Simulation summary

PBEsol+SOC predicts that the (110) surface of CrIrAl2 (space group Fm-3m) (4.2 Å film) has a DOS within ~0.2 eV of E_F of 0.656 states/eV per atom, a highest spin magnetic moment among all atomic sites of 3.358 Bohr magnetons and a magnitude of the largest atomic orbital magnetic moment of 0.023 Bohr magnetons.
SCAN+rVV10 gives RhMg2Si (space group No. 194) a DOS within ~0.2 eV of E_F of 0.222 states/eV per atom.
BEEF-vdW gives the (001) facet of Sn6Ru4Y (space group No. 121) (14.7 Å thick film) a DOS within ~0.2 eV of E_F of 0.493 states/eV per atom.
r2SCAN gives the (110) facet of GaInPd2 (space group No. 123) (8.7 Å thick film) a DOS within ~0.2 eV of E_F of 0.366 states/eV per atom.
PBEsol predicts that a (110) film of Ti3Co2Cu (about 8 Å thick, with Ir for the outermost Co) has a DOS within ~0.2 eV of E_F of 1.026 states/eV per atom and a spin polarisation near the Fermi level of 7.55 %.
HSE06 gives the (100) surface of Y4ZnGa3 (space group Imm2) (6.0 Å film) a DOS within ~0.2 eV of E_F of 0.728 states/eV per atom.
GAM gives CoAg2Cu2 (space group I4/mmm) a DOS within ~0.2 eV of E_F of 0.756 states/eV per atom, a spin polarisation near the Fermi level of -62.78 % and a highest spin magnetic moment among all atomic sites of 1.837 Bohr magnetons.
r2SCAN gives the (10-11) facet of Sn4AgCo2 (space group No. 166) (10.7 Å thick film) a DOS within ~0.2 eV of E_F of 0.702 states/eV per atom.
PBEsol predicts that the (110) facet of NiPdPt3Fe5 (space group No. 99) (3.8 Å thick film) (remark: doubtful) has a DOS within ~0.2 eV of E_F of 1.030 states/eV per atom.
GAM gives AgAuTiMg (space group No. 216) a DOS within ~0.2 eV of E_F of 0.582 states/eV per atom and a mean carrier speed at the Fermi energy of 3.325 10⁵ m/s.
r2SCAN gives the (010) facet of CoZr2Si2 (space group No. 12) (5.8 Å thick film) a DOS within ~0.2 eV of E_F of 0.856 states/eV per atom.
PBEsol gives GaZn4Ca5 (space group No. 123) a DOS within ~0.2 eV of E_F of 0.629 states/eV per atom, an isotropic shear modulus μ (Hill approximation) of 25.73 GPa, an E_Hill of 62.96 GPa, an elastic constant C11 of 58.17 GPa, an elastic constant C12 of 29.76 GPa and an elastic constant C13 of 26.24 GPa.
r2SCAN gives the (110) surface of MgGa5 (space group C2/m) (7.3 Å film) a DOS within ~0.2 eV of E_F of 0.259 states/eV per atom.
WC gives Ta4Co5 (space group I4/mmm) a DOS within ~0.2 eV of E_F of 0.982 states/eV per atom.
HSE03 gives the (010) facet of Ru2LaB2 (space group No. 70) (6.8 Å thick film) a DOS within ~0.2 eV of E_F of 0.546 states/eV per atom.
r2SCAN+rVV10 predicts that the (101) surface of Y5Ru4Ni (space group P4/mmm) (9.9 Å film) has a DOS within ~0.2 eV of E_F of 0.726 states/eV per atom.